Al2AgNi (R3m) by PW91 -> density of states within about 0.2 eV of the Fermi level 0.493 states/eV per atom, mean Fermi velocity 5.267 10⁵ m/s
alpha-Sn by PBEsol -> density of states within about 0.2 eV of the Fermi level 0.069 states/eV per atom, shear modulus (Hill average) 21.76 GPa, Young's modulus (Hill average) 55.73 GPa, elastic constant C11 62.71 GPa, elastic constant C12 32.07 GPa, elastic constant C44 27.54 GPa [observed: C11 = 69 GPa (gray tin, 300 K), C12 = 29 GPa (diamond), C44 = 36 GPa (gray tin (α), single crystal); Sn (tetragonal, I41/amd): shear modulus = 18 GPa (298 K); Sn (β, I41/amd): Young's modulus = 50 GPa (298 K)]
CdSnSeTe (Cm), at the lattice parameters of SnGeSeTe by RPBE -> density of states within about 0.2 eV of the Fermi level 0.119 states/eV per atom
Mg2LiGe (Fm-3m), at the lattice parameters of LiAg2Ge by PBE -> density of states within about 0.2 eV of the Fermi level 0.442 states/eV per atom, mean Fermi velocity 7.915 10⁵ m/s, Drude plasma energy (mean over directions) 6.834 eV, resistivity times mean free path, ρλ (mean over directions) 8.774 10⁻¹⁶ Ω m²
TiTaO4 (Cmmm), biaxially strained by -0.75% in the (100) plane by PBE -> density of states within about 0.2 eV of the Fermi level 0.514 states/eV per atom, spin polarisation near the Fermi level 55.18 %, largest spin moment on one atom 0.485 μB, energy relative to the unstrained cell 2.223 meV/atom, mean in-plane stress, positive in tension -3.833 GPa
NiCuO4, 2D sheet by PBEsol -> density of states within about 0.2 eV of the Fermi level 0.542 states/eV per atom, spin polarisation near the Fermi level 47.10 %, largest spin moment on one atom 0.302 μB
IrAl (R-3m) by r2SCAN -> density of states within about 0.2 eV of the Fermi level 0.484 states/eV per atom, mean Fermi velocity 7.446 10⁵ m/s
PtTiSe2Te2 (Pm) by WC (remark: doubtful) -> density of states within about 0.2 eV of the Fermi level 0.215 states/eV per atom
ordered In0.75Ga0.25P (I422), under 0.5 GPa pressure by PBE -> density of states within about 0.2 eV of the Fermi level 0.572 states/eV per atom
SnAuNi2 (Fm-3m) by PBEsol -> density of states within about 0.2 eV of the Fermi level 0.527 states/eV per atom, mean Fermi velocity 6.690 10⁵ m/s
Ba2SbI (P4/mmm) by LDA -> density of states within about 0.2 eV of the Fermi level 0.185 states/eV per atom, mean Fermi velocity 2.950 10⁵ m/s
Ti3TaSi4 (Pmmm) by LAK -> density of states within about 0.2 eV of the Fermi level 0.528 states/eV per atom
In2Te3 (R-3m) by PBE+D3 -> density of states within about 0.2 eV of the Fermi level 0.273 states/eV per atom
PtRhRu2 (P3m1), [1-100] axis strained uniaxially by -3.6% by PBEsol (remark: doubtful: the k-mesh, or the interpolation on it, may be too coarse) -> density of states within about 0.2 eV of the Fermi level 1.180 states/eV per atom
Ga3PAsSb (P3m1) by r²SCAN+rVV10 -> density of states within about 0.2 eV of the Fermi level 0.013 states/eV per atom
FeCo (Pm-3m) by PBE -> density of states within about 0.2 eV of the Fermi level 0.723 states/eV per atom, mean Fermi velocity 3.472 10⁵ m/s, spin polarisation near the Fermi level -62.24 %, largest spin moment on one atom 2.716 μB [observed: ordered moment = 3 μB (B2, for Fe, ordered alloy, approximate value, polarised neutron diffraction)]
Pb2GaY2As (Amm2) by LDA -> density of states within about 0.2 eV of the Fermi level 0.434 states/eV per atom
NiCoFe2 (Cmcm) by LDA -> density of states within about 0.2 eV of the Fermi level 0.932 states/eV per atom, spin polarisation near the Fermi level -63.07 %, largest spin moment on one atom 2.565 μB
Sn2Ag3Ni3 (Pmm2), biaxially strained by +0.5% in the (010) plane by PBEsol -> density of states within about 0.2 eV of the Fermi level 0.608 states/eV per atom, energy relative to the unstrained cell 0.373 meV/atom, mean in-plane stress, positive in tension 0.796 GPa
ordered Fe3Ge0.5Si0.5 (P4/mmm), biaxially strained by -2% in the (001) plane by PBE -> density of states within about 0.2 eV of the Fermi level 0.744 states/eV per atom, spin polarisation near the Fermi level -61.91 %, largest spin moment on one atom 2.174 μB, energy relative to the unstrained cell 5.871 meV/atom, mean in-plane stress, positive in tension -4.280 GPa
Au3Ag3Sb2 (R3m), under 16 GPa pressure by PBE+D3(BJ) -> density of states within about 0.2 eV of the Fermi level 0.386 states/eV per atom
Zn5MgP (P4/mmm), at the lattice parameters of MgPd5P by PBE -> density of states within about 0.2 eV of the Fermi level 0.291 states/eV per atom
NbVO4 (I-4m2), biaxially strained by -1% in the (001) plane by PBEsol -> density of states within about 0.2 eV of the Fermi level 0.496 states/eV per atom, spin polarisation near the Fermi level 88.07 %, largest spin moment on one atom 1.650 μB, energy relative to the unstrained cell 1.585 meV/atom, mean in-plane stress, positive in tension -2.636 GPa
ordered Mn2Ga0.5Al0.5B2 (Cmmm), biaxially strained by -1% in the (010) plane by PBEsol -> density of states within about 0.2 eV of the Fermi level 0.583 states/eV per atom, spin polarisation near the Fermi level 14.24 %, largest spin moment on one atom 0.343 μB, energy relative to the unstrained cell 2.559 meV/atom, mean in-plane stress, positive in tension -3.958 GPa
SiTe2, 2D sheet by LDA -> density of states within about 0.2 eV of the Fermi level 0.441 states/eV per atom
Nb3Co3SnGeSi2 (Pm), +2% uniaxial strain along [100] by r²SCAN+rVV10 (remark: doubtful: the cells may differ in a second way, such as a distortion that only some of them made, so their differences needn't come from the stated change) -> density of states within about 0.2 eV of the Fermi level 0.794 states/eV per atom
FePd2LiO4 (C2/m), +3% biaxial strain in (010), no Poisson relaxation by PBEsol -> density of states within about 0.2 eV of the Fermi level 0.434 states/eV per atom, spin polarisation near the Fermi level -17.34 %, largest spin moment on one atom 1.955 μB, energy relative to the unstrained cell 23.70 meV/atom, mean in-plane stress, positive in tension 11.44 GPa
rock-salt HgS (Fm-3m), on the lattice of CdS by PBEsol -> density of states within about 0.2 eV of the Fermi level 0.419 states/eV per atom, mean Fermi velocity 5.970 10⁵ m/s, shear modulus (Hill average) 25.81 GPa, Young's modulus (Hill average) 71.39 GPa, elastic constant C11 139.5 GPa, elastic constant C12 82.62 GPa
AsTe (Fm-3m), +0.5% biaxial strain in the (001) plane by revTPSS -> density of states within about 0.2 eV of the Fermi level 0.531 states/eV per atom, mean Fermi velocity 15.05 10⁵ m/s, energy relative to the unstrained cell 0.610 meV/atom, mean in-plane stress, positive in tension 0.775 GPa
Ru2CTe (Pmn21), +1.6% biaxial strain in the (001) plane, other dimensions held by PBE -> density of states within about 0.2 eV of the Fermi level 0.624 states/eV per atom, energy relative to the unstrained cell 8.882 meV/atom, mean in-plane stress, positive in tension 5.412 GPa
Cs (P63/mmc) by r2SCAN -> density of states within about 0.2 eV of the Fermi level 1.147 states/eV per atom, mean Fermi velocity 6.065 10⁵ m/s
fluorite-type CuAl2, biaxially strained by -3% in the (001) plane by r2SCAN -> density of states within about 0.2 eV of the Fermi level 0.265 states/eV per atom, mean Fermi velocity 11.43 10⁵ m/s, energy relative to the unstrained cell 17.55 meV/atom, mean in-plane stress, positive in tension -6.246 GPa